At the r2SCAN meta-GGA level, NbMoMnB₂(310) surface (#127) shows a work function of 4.2 eV.
At the r2SCAN meta-GGA level, Li₂Cu₄AuAsCl(001) surface (#129) shows a work function of 3.9 eV.
According to r2SCAN meta-GGA, the (100) surface of Sc4C3 (I-43d) has a work function of 2.5 eV.
As measured, CoSi (P213) has a work function of 4.87 eV (polycrystal). At the GGA-PBEsol level, B20 CoSi(110) surface (#198) (NSP calculation) shows a work function of 5.0 eV.
At the r2SCAN+rVV10 level, NaBi(211) surface (#123) shows a work function of 3.3 eV.
As measured, Cr2N (P-31m) has a work function of 3.45 eV (film, 298 K, ion-plasma coating on steel, glow-discharge cleaned, contact potential difference). At the r2SCAN meta-GGA level, Cr₂N(112̄1) surface (#162) shows a work function of 4.5 eV.
According to r2SCAN+U, alluaudite Na₂MnFe₂(PO₄)₃(110) surface has a work function of 4.8 eV.
At the r2SCAN meta-GGA level, the (100) surface of Co4Pd4Zn (I4/mmm) shows a work function of 4.4 eV.